According to r²SCAN, orthorhombic Au2Ag3Sr3 (Cmcm) has a permittivity at 633 nm (ε1) of -5.1 and a permittivity at 633 nm (ε2) of 14.